Simulation summary

Compound  Space group  System  Method  Remark  Result
rhombohedral Cd2Se3Te2Zn3  #160  -  GGA-PBEsol  -  lattice constant a 4.223 Å; lattice constant c 52.20 Å; density 5.641 g/cm³; mean distance to the nearest neighbour 2.540 Å
hexagonal GeSi  #194  -  LDA  -  formation energy 0.29 eV/atom
K4SbTaO6  P3  -4.5% uniaxial strain along [0001]  GGA-PBE  -  lattice constant a 6.137 Å; lattice constant c 6.292 Å; density 4.492 g/cm³; mean distance to the nearest neighbour 2.187 Å; shortest distance from K to its first shell of neighbours 2.542 Å; longest distance from K to its first shell of neighbours 3.569 Å
BiScSeTe2  -  sheet, +1.2% uniaxial strain along a shortest lattice vector  CHGNet 0.3.0 (machine-learned potential)  -  energy relative to the unstrained cell 0.253 meV/atom; uniaxial stress, positive in tension 0.215 N/m
Ti2HfMoC4  P2/m  +3.6% uniaxial strain along [001], other dimensions held  PET-OMat-S (machine-learned potential)  -  energy relative to the unstrained cell 20.57 meV/atom; uniaxial stress, positive in tension 16.34 GPa
cubic C7Si  #215  +2% biaxial strain in the (001) plane  GGA-PBEsol  -  theoretical smallest direct gap 2.273 eV
cubic CaIn3NaP4  #215  -  MACE-MPA-0+D3(BJ) (machine-learned potential)  -  volume 26.2 Å³/atom
cubic CHf2N  #227  -  GGA-PBEsol  -  density 13.49 g/cm³; mean distance to the nearest neighbour 2.272 Å; lattice constant a 9.104 Å
MoTe4W  -  2D sheet  GGA-PBEsol  -  ionization potential 4.84 eV
Si5C4Ge  P3m1  at 4 GPa  GGA-PBEsol  -  lattice constant a 3.020 Å; lattice constant c 15.04 Å; density 3.648 g/cm³; mean distance to the nearest neighbour 1.922 Å; shortest distance from C to its first shell of neighbours 1.855 Å; longest distance from C to its first shell of neighbours 1.889 Å
cubic SrZn2  #227  -  RPBE  -  density of states within about 0.2 eV of the Fermi level 0.697 states/eV per atom
tetragonal zirconium titanate (ZrTiO4)  #115  -  GGA-PBE  doubtful  hole mass (harmonic mean over directions) 1.510 m_e
Al4Se3S  P3m1  -  MACE-MPA-0+D3(BJ) (machine-learned potential)  without LO-TO splitting  highest zone-center phonon 434 cm-1
hexagonal ReS2Se2Ta  #187  -  LDA  doubtful: the smearing may have much effect on the result  largest spin moment on one atom 0.000 μB
monoclinic Fe3Mn  #10  -  GGA-PBEsol  -  density of states within about 0.2 eV of the Fermi level 1.076 states/eV per atom; mean Fermi velocity 2.534 10⁵ m/s; spin polarisation near the Fermi level 47.07 %; largest spin moment on one atom 2.195 μB
LiNbP3O10H  C2  -  MACE-MPA-0 (machine-learned potential)  -  lowest optical phonon at the zone centre (negative if imaginary) -248.2 cm⁻¹